First-principles data

HCHO adsorbed on the α-quartz SiO$_2$ (0001) surface (9.7 geminal silanols nm⁻²), coverage 0.70 per nm², reacted: CH3O2 (with OH from the surface, on Si); HSE06-D3//r²SCAN+rVV10 (remark: the same calculation in r2SCAN+rVV10 missed its lab check; other products may be lower); E$_{ads}$ for reactive adsorption from the gas phase (negative if exothermic) -0.83 eV
TMA adsorbed on Cl-terminated Si(111) with one Cl per outermost Si atom, coverage 0.87 per nm², reacted: split into AlC2H6Cl (with Cl from the surface, unbound) and CH3 (on Si), 1 Al-C bond opened; rev-vdW-DF2//r²SCAN+rVV10 (remark: not checked against measurements; counts from the monomer, though the vapour can be largely dimers; other products may be lower); E$_{ads}$ for reactive adsorption from the gas phase (negative if exothermic) -1.38 eV